DFT results

Crystal & Symmetry & System & Method & Remark & Result \\
\hline
CsRb2NbSe3Te & Cm & +2% uniaxial strain along [010] & hybrid DFT (HSE06) & - & lattice constant a 9.067 Å; lattice constant b 11.09 Å; lattice constant c 7.734 Å; density 3.851 g/cm³; mean distance to the nearest neighbour 2.830 Å; shortest distance from Rb to its first shell of neighbours 3.403 Å \\
NiPt₃ & Pmmm & lattice parameters set to NiCu₃ values & r2SCAN+rVV10 & - & computed band gap 0.00 eV \\
Sc2GeSb2Te7 & P-3m1 & -1% biaxial strain in the (0001) plane & hybrid DFT (HSE06) & - & computed band gap 0.45 eV \\
CdZn2Te3 & P3m1 & - & Stillinger-Weber (force field) & - & volume 30.1 Å³/atom \\
Sr₂Sc₃InO₈ & Cm & (100) plane strained biaxially by +1.5% & DFT (PBEsol) & - & volume 12.8 Å³/atom \\
TaHfInC & P6̄m2 & lattice parameters set to TaNbInC values & r2SCAN+SOC & - & computed band gap 0.00 eV \\
Nb4AsP3 & Pmm2 & -1.5% biaxial strain in the (001) plane & DFT (r2SCAN) & - & lattice constant a 3.310 Å; lattice constant b 3.326 Å; lattice constant c 11.70 Å; density 6.952 g/cm³; mean distance to the nearest neighbour 2.538 Å; shortest distance from P to its first shell of neighbours 2.526 Å \\
TiNiB₄ & Cmmm & - & DFT (r2SCAN) & - & volume 8.2 Å³/atom \\
SnSiSe₃ & P2₁/c & - & DFT (LDA) & - & hole mass (harmonic mean over directions) 0.687 m_e \\
ZrAlSe & P4/nmm & on the lattice of ZrGaSe & hybrid DFT (HSE06) & - & density of states within about 0.2 eV of the Fermi level 0.284 states/eV per atom \\
Cu₃Ni₂ & C2/m & - & DFT (PBEsol) & without LO-TO splitting & highest zone-center phonon frequency 274 cm-1 \\
Cd₂AlBiO₆ & R3 & - & SevenNet-l3i5 (machine-learned potential) & - & volume 12.3 Å³/atom \\
1T-vanadium ditelluride & - & shear strain of +4.5% between the [11̄00] and [112̄0] directions & r2SCAN+D3(BJ) & - & net magnetic moment 0.43 μB/atom \\
zinc metatitanate (ZnTiO₃) & Cmc2₁ & - & rigid-ion Morse (force field) & doubtful: it relaxed to a cell whose proportions differ from the given one's by over 8% & volume 10.3 Å³/atom \\
Zr2TiAu & P4/mmm & - & MS1 & - & density of states within about 0.2 eV of the Fermi level 0.839 states/eV per atom; mean Fermi velocity 2.596 10⁵ m/s \\
RhPdZnAl & P4mm & at 3 GPa & DFT (r2SCAN) & - & lattice constant a 3.006 Å; lattice constant c 5.925 Å; density 9.360 g/cm³; mean distance to the nearest neighbour 2.569 Å; shortest distance from Zn to its first shell of neighbours 2.597 Å; longest distance from Zn to its first shell of neighbours 3.053 Å \\